{"compound": "CuSiO3 (copper metasilicate)", "space_group": "No. 8", "method": "PBEsol", "average nearest-neighbor distance around Cu (CN = 4) [angstrom]": 1.973}
{"compound": "MgCuZn2O4", "space_group": "Pm", "method": "LDA", "average nearest-neighbor distance around Cu (CN = 4) [angstrom]": 1.948}